formula & space group & system & functional & remark & result \\
\hline
Ag2 Al1 Ga1 Te4 & I$\bar{4}$, no. 82 & F replacing Te (F$_{Te}$) & r2SCAN+rVV10 with HSE06 band edges & - & ZPL (e⁻ capture at q = +1) 0.83 eV; lattice reorganization energy λ (e⁻ capture, initial q = +1) 0.82 eV; mean phonon energy E$_{ph}$ for capture of an electron by the +1 charge state 15 meV; lower bound on the Huang–Rhys factor S for electron capture in charge state +1 55.6; configuration-coordinate crossing-point barrier for electron capture by the +1 charge state 0.00 eV \\
(101)-oriented Ag2 Mg1 Si1 Te4 surface & I$\bar{4}$2m, no. 121 & a half layer of Mg termination above Te & r2SCAN+rVV10 & - & Δz of surface Mg (positive away from the slab center) -2.44 Å \\
α-NaFeO2-type SrHfN$_2$ & - & N self-interstitial (N$_{i}$) & r2SCAN with HSE06 band edges & further charges may be stable & number of unpaired electrons in the +3 charge state 0.00; number of unpaired electrons in the +2 charge state 1; number of unpaired electrons in the +1 charge state 2; number of unpaired electrons in the -1 charge state 0.00 \\
(111)-oriented La2 O4 Zn1 surface & C2/m, no. 12 & Zn termination above O, from the bulk band edges & r²SCAN & - & electron affinity (EA) 1.67 eV \\
orthorhombic LaScO3 & Pnma & La vacancy, in the growth that favours it most & r2SCAN with HSE06 band edges & - & formation energy at the VBM for charge state -3 8.67 eV \\
NaBS2O8 & P2/c & O vacancy, site 4g at 0.33 0.34 0.81 & r2SCAN with HSE06 band edges & further charges may be stable & ZPL (e⁻ capture at q = +2) 6.09 eV; lattice reorganization energy λ (e⁻ capture, initial q = +2) 4.38 eV; mean phonon energy E$_{ph}$ for capture of an electron by the +2 charge state 36 meV; lower bound on the Huang–Rhys factor S for electron capture in charge state +2 120.1; configuration-coordinate crossing-point barrier for electron capture by the +2 charge state 0.17 eV; luminescence peak if a centre of charge +2 captures an electron radiatively 1.71 eV \\
(10$\bar{1}$0)-oriented Nb3 S6 Y1 surface & P6$_3$/mcm, no. 193 & NbS$_2$ termination above YNbS$_2$ & r²SCAN & - & Δz of surface Nb (positive away from the slab center) -0.28 Å; Δz of surface S (positive away from the slab center) 0.09 Å \\
Mo4 O16 Rb4 Th1 & C2/c, no. 15 & Th antisite on the Rb site (Th$_{Rb}$), 8f site at (0.11, 0.25, 0.21), most favorable growth conditions for the defect & r2SCAN with HSE06 band edges & further charges may be stable & formation energy for E$_F$ in the middle of the band gap 0.01 eV \\
(001)-oriented double perovskite Sr$_2$MgReO$_6$ surface & - & a half layer of Sr$_2$O$_2$ termination above MgReO$_4$ & r²SCAN & - & isotropic surface stress f (tensile positive) 0.5 N/m \\
Eu1 Ge2 Zn2 & P4/nmm, no. 129 & dilute B replacing Ge (B$_{Ge}$) & r²SCAN & with a chemical potential of -0.06 eV for the replaced atom & impurity solution energy relative to its pure element 1.32 eV \\
Nb3Se4 & P63/m & (21-30) surface, ending in Se over Nb, Se, half a plane of Se, Se, Nb and Nb and, on the other side, ending in Nb over Se, half a plane of Se, Se, Nb, Nb, Se and Nb & r²SCAN & - & average surface energy 0.75 J/m2; average isotropic surface stress (positive = tensile) 0.5 N/m \\
Cl2 O2 W1 & Pmc2$_1$, no. 26 & Nb replacing W (Nb$_{W}$) & r2SCAN+rVV10 with HSE06 band edges & further charges may be stable & (+/-) thermodynamic transition level above the valence band edge 1.21 eV; (+/-) thermodynamic transition level below the conduction band edge 1.98 eV \\
(111)-oriented lacunar spinel GaNb$_4$S$_8$ surface & - & Ga termination above S & r²SCAN & - & E$_{vac}$ − E$_F$ 5.42 eV \\
Ag1 Al1 Cd1 Te3 & Cm, no. 8 & Si replacing Al (Si$_{Al}$) & r2SCAN+rVV10 with HSE06 band edges & - & zero-phonon energy for hole capture at a centre of charge 0 0.78 eV; structural relaxation energy after a defect of charge 0 captures a hole 0.37 eV; mean phonon energy ħω for hole capture at q = 0 19 meV; lower bound to the Huang-Rhys S factor for hole capture at a centre in charge state 0 18.9; classical hole capture barrier (q = 0) 0.12 eV; free-to-bound emission peak (radiative hole capture, initial q = 0) 0.42 eV \\
Y2O2Te & I4/mmm & interstitial Y & HSE06 & further charges may be stable & (3+/2+) thermodynamic transition level above the valence band edge 0.78 eV; (3+/2+) thermodynamic transition level below the conduction band edge 0.87 eV; (2+/+) thermodynamic transition level above the valence band edge 1.25 eV; (2+/+) thermodynamic transition level below the conduction band edge 0.41 eV \\
MnAl6 & Cmcm & dilute Cu solute & r²SCAN & it replaces Al & solution enthalpy at the solid solubility limit 0.49 eV; relaxation volume ΔV$_{rel}$ -1.8 Å³ per solute atom \\
La6WO12 & R-3 & Co on W's site & r2SCAN with HSE06 band edges & further charges may be stable & (2-/3-) thermodynamic transition level above the valence band edge 2.21 eV; (2-/3-) thermodynamic transition level below the conduction band edge 2.36 eV; (3-/4-) thermodynamic transition level above the valence band edge 3.16 eV; (3-/4-) thermodynamic transition level below the conduction band edge 1.41 eV \\
P1 S4 Y1 & I4$_1$/acd, no. 142 & Ce replacing Y (Ce$_{Y}$), 8b site (0, 0.25, 0.12) & r2SCAN with HSE06 band edges & - & (+/0) thermodynamic transition level above the valence band edge 0.93 eV; donor ionization energy (+/0) 2.28 eV \\
UPdSb & P63/mmc & (10-10) surface, ending in half a plane of U over PdSb & r²SCAN & - & U magnetic moment (topmost sites, within atomic spheres) 2.69 μB \\
ZnSc$_2$O$_4$ spinel & - & N replacing O (N$_{O}$) & r2SCAN with HSE06 band edges & - & ZPL (e⁻ capture at q = 0) 2.82 eV; lattice reorganization energy λ (e⁻ capture, initial q = 0) 1.12 eV; mean phonon energy E$_{ph}$ for capture of an electron by the 0 charge state 61 meV; lower bound on the Huang–Rhys factor S for electron capture in charge state 0 18.3; configuration-coordinate crossing-point barrier for electron capture by the 0 charge state 0.64 eV; luminescence peak if a centre of charge 0 captures an electron radiatively 1.69 eV \\
(100)-oriented O1 S3 Zn4 surface & P$\bar{4}$3m, no. 215 & a half layer of Zn termination above OS, from the bulk band edges & HSE06 & - & electron affinity (EA) 3.75 eV \\
Cs1 N1 O2 & P3$_1$21, no. 152 & Ca replacing Cs (Ca$_{Cs}$), equilibrated with the crystal's decomposition phases & r2SCAN with HSE06 band edges & - & formation energy at the VBM for charge state +1 0.27 eV; formation energy at the VBM for charge state 0 3.25 eV; formation energy at the VBM for charge state -1 7.31 eV \\
(111)-oriented C12 La21 Mn8 Sn7 surface & Fm$\bar{3}$m, no. 225 & La termination above Mn and, on the other side, Mn termination above 3 C & r²SCAN & - & average surface energy 0.91 J/m2; average isotropic surface stress (positive = tensile) 1.1 N/m \\
(0001)-oriented Fe6 Ge6 Zr1 surface & P6/mmm, no. 191 & Ge termination above 3 Fe & r²SCAN & - & E$_{vac}$ − E$_F$ 5.21 eV \\